| crystal | symmetry | case | theory | remark | transition level above the valence band top at a hydrostatic volume change of +1.5% (0/-1) [eV] | transition level above the valence band top at -2% biaxial strain in the (001) plane (0/-1) [eV] | transition level above the valence band top at +2% biaxial strain in the (001) plane (0/-1) [eV] | transition level above the valence band top at -1% strain under uniaxial stress along [100] in the most favourable orientation (0/-1) [eV] | transition level above the valence band top at +1% strain under uniaxial stress along [100] in the most favourable orientation (0/-1) [eV] |
|---|---|---|---|---|---|---|---|---|---|
| 4H-SiC | No. 186 | carbon monovacancy neighboring vanadium substituting for silicon, in its lowest form at each charge | hybrid DFT (HSE06) | the spin is unsure; not checked against measurements | 1.766 | 1.845 | 1.531 | 1.786 | 1.734 |